Q: What does DFT (PBEsol) give for RuNiSi2 (space group P21) (-2% uniaxial strain along [001])?
A: The E_strained − E_unstrained is 4.168 meV/atom and the uniaxial stress σ (positive in tension) is -5.560 GPa.

Task: estimate the DFT (PBEsol) result for Y2ScAlN4 (space group R3m) (+1.5% shear strain between [1-100] and [11-20]).
Answer: E_strained − E_unstrained 0.887 meV/atom and shearing stress (τ) 1.577 GPa

Task: estimate the r2SCAN meta-GGA result for sodium tantalum niobium oxide (Na2TaNbO6) (space group Fm-3m, No. 225) (+2% uniaxial strain along [110]).
Answer: E_strained − E_unstrained 3.604 meV/atom and uniaxial stress σ (positive in tension) 4.903 GPa

Task: estimate the r2SCAN meta-GGA result for alpha-PbO2-type SnO2 (space group Pbcn) (-0.75% uniaxial strain along [100]).
Answer: E_strained − E_unstrained 0.332 meV/atom and uniaxial stress σ (positive in tension) -1.150 GPa

Task: estimate the PBE+rVV10L result for potassium magnesium scandium nitride (KMgScN2) (space group P-4m2, No. 115) (+2.4% uniaxial strain along [001]).
Answer: E_strained − E_unstrained 2.071 meV/atom and uniaxial stress σ (positive in tension) 1.521 GPa

Task: estimate the DFT (PBE) result for the Ca-Cd-Sn compound CaCdSn2 (space group P4/mmm, No. 123) (+2.4% biaxial strain in the (001) plane, other dimensions held) (remark: doubtful).
Answer: E_strained − E_unstrained 7.878 meV/atom

Q: What does SevenNet-l3i5 (machine-learned potential) give for Ta3Nb4VN8 (space group Cm) (+2.4% biaxial strain in the (001) plane, other dimensions held)?
A: The E_strained − E_unstrained is 26.57 meV/atom and the ⟨σ_∥⟩ (tension positive) is 15.63 GPa.

Task: estimate the MACE-MPA-0+D3(BJ) (machine-learned potential) result for Mg7SiN6 (space group Ibam, No. 72) (+0.8% biaxial strain in the (001) plane).
Answer: E_strained − E_unstrained 1.056 meV/atom and ⟨σ_∥⟩ (tension positive) 1.891 GPa

Q: What does PBE+D3(BJ) give for aluminum chloride (AlCl3) (space group C2/m, No. 12) (+1% biaxial strain in the (001) plane)?
A: The E_strained − E_unstrained is 0.940 meV/atom and the ⟨σ_∥⟩ (tension positive) is 0.924 GPa.

Task: estimate the MACE-MPA-0+D3(BJ) (machine-learned potential) result for Ga2Al2GeO8 (space group C2/m, No. 12) (+1.2% uniaxial strain along [001]).
Answer: E_strained − E_unstrained 1.063 meV/atom and uniaxial stress σ (positive in tension) 2.663 GPa

Q: What does SevenNet-0+D3(BJ) (machine-learned potential) give for SnGeO4 (space group Pmn2_1, No. 31) (-3% biaxial strain in the (010) plane, other dimensions held)?
A: The E_strained − E_unstrained is 29.99 meV/atom and the ⟨σ_∥⟩ (tension positive) is -15.13 GPa.

Task: estimate the DFT (PBEsol) result for SiSn (space group Imm2) (+1.2% biaxial strain in the (001) plane).
Answer: E_strained − E_unstrained 2.259 meV/atom and ⟨σ_∥⟩ (tension positive) 1.163 GPa

Task: estimate the MEAM (force field) result for MnCoNi6 (space group C2/m) (-0.5% biaxial strain in the (001) plane).
Answer: E_strained − E_unstrained 0.504 meV/atom and ⟨σ_∥⟩ (tension positive) -1.456 GPa

Q: What does rigid-ion Morse (force field) give for MgZnO2 (space group Cm) (-3% biaxial strain in the (001) plane)?
A: The E_strained − E_unstrained is 11.96 meV/atom and the ⟨σ_∥⟩ (tension positive) is -5.665 GPa.

Task: estimate the RPBE result for cubic perovskite CsHgF3 (space group Pm-3m, No. 221) (-1.2% biaxial strain in the (001) plane).
Answer: E_strained − E_unstrained 1.461 meV/atom and ⟨σ_∥⟩ (tension positive) -0.844 GPa

Task: estimate the PBE+D3(BJ) result for a two-dimensional (2D) nanosheet of bismuth telluride (Bi2Te3) (-1% biaxial strain in its plane).
Answer: E_strained − E_unstrained 1.561 meV/atom and average in-plane stress (tensile positive) -0.775 N/m

Task: estimate the DFT (PBEsol) result for a two-dimensional (2D) nanosheet of MoSSe (+2.4% biaxial strain in its plane).
Answer: E_strained − E_unstrained 15.56 meV/atom and average in-plane stress (tensile positive) 3.477 N/m

Q: What does PET-OMAD-S (machine-learned potential) give for W3GeSi5 (space group Cm, No. 8) (+3.6% biaxial strain in the (001) plane)?
A: The E_strained − E_unstrained is 46.82 meV/atom and the ⟨σ_∥⟩ (tension positive) is 14.47 GPa.

Task: estimate the GFN1-xTB (tight binding) result for 2H-WSe2 (space group P6_3/mmc, No. 194) (+3.6% biaxial strain in the (0001) plane, other dimensions held).
Answer: E_strained − E_unstrained 29.33 meV/atom and ⟨σ_∥⟩ (tension positive) 6.462 GPa

Q: What does PET-OMAD-S (machine-learned potential) give for Ca2CuO2Cl2 (space group I4/mmm, No. 139) (-1.2% biaxial strain in the (001) plane)?
A: The E_strained − E_unstrained is 2.851 meV/atom and the ⟨σ_∥⟩ (tension positive) is -2.452 GPa.

Task: estimate the rev-vdW-DF2 result for tetragonal HfO2 (+4.5% biaxial strain in the (001) plane, other dimensions held).
Answer: E_strained − E_unstrained 79.47 meV/atom and ⟨σ_∥⟩ (tension positive) 23.70 GPa

Task: estimate the MACE-MPA-0 (machine-learned potential) result for CuPt-type InGaAs2 (-1% biaxial strain in the (0001) plane).
Answer: E_strained − E_unstrained 1.847 meV/atom and ⟨σ_∥⟩ (tension positive) -1.119 GPa

Q: What does PET-OMat-S (machine-learned potential) give for Zn8S5Se3 (space group P3m1, No. 156) (+2% uniaxial strain along [1-100], other dimensions held)?
A: The E_strained − E_unstrained is 2.819 meV/atom and the uniaxial stress σ (positive in tension) is 2.072 GPa.

Task: estimate the PET-OMat-S (machine-learned potential) result for Ga6AlP3As4 (space group R3m, No. 160) (+3% uniaxial strain along [11-20]).
Answer: E_strained − E_unstrained 6.485 meV/atom and uniaxial stress σ (positive in tension) 3.038 GPa

Task: estimate the rigid-ion Morse (force field) result for barium calcium titanium oxide (Ba2CaTi3O9) (space group P4/mmm, No. 123) (+1.5% biaxial strain in the (001) plane).
Answer: E_strained − E_unstrained 4.024 meV/atom and ⟨σ_∥⟩ (tension positive) 3.377 GPa

Q: What does PET-MAD-S 1.6 (machine-learned potential) give for PbCaSb4O12 (space group P-31m, No. 162) (+2% uniaxial strain along [1-100])?
A: The E_strained − E_unstrained is 2.941 meV/atom and the uniaxial stress σ (positive in tension) is 3.397 GPa.

Task: estimate the DFT (PBEsol) result for Ge3Si (space group P3m1, No. 156) (-1.5% uniaxial strain along [0001]).
Answer: E_strained − E_unstrained 2.767 meV/atom and uniaxial stress σ (positive in tension) -2.605 GPa

Task: estimate the MACE-MPA-0+D3(BJ) (machine-learned potential) result for cadmium mercury zinc telluride (CdHg2ZnTe4) (space group Pmm2, No. 25) (-1.2% uniaxial strain along [001]).
Answer: E_strained − E_unstrained 0.307 meV/atom and uniaxial stress σ (positive in tension) -0.240 GPa

Task: estimate the MACE-MPA-0 (machine-learned potential) result for the Ti-Mo-Al compound Ti3MoAl8 (space group Amm2, No. 38) (-0.75% uniaxial strain along [100]).
Answer: E_strained − E_unstrained 0.274 meV/atom and uniaxial stress σ (positive in tension) -0.738 GPa

Q: What does SevenNet-0 (machine-learned potential) give for hafnium zirconium nitride (HfZrN2) (space group Pmmn, No. 59) (-2% biaxial strain in the (001) plane)?
A: The E_strained − E_unstrained is 13.56 meV/atom and the ⟨σ_∥⟩ (tension positive) is -9.280 GPa.

Q: What does GFN1-xTB (tight binding) give for hafnium titanium oxide (HfTi3O8) (space group P-4m2, No. 115) (+0.5% biaxial strain in the (100) plane)?
A: The E_strained − E_unstrained is -0.537 meV/atom and the ⟨σ_∥⟩ (tension positive) is -1.029 GPa.

Q: What does MACE-MPA-0 (machine-learned potential) give for the Ir-Co-Al compound IrCoAl2 (space group P4/mmm, No. 123) (+2% uniaxial strain along [110])?
A: The E_strained − E_unstrained is 4.670 meV/atom and the uniaxial stress σ (positive in tension) is 5.845 GPa.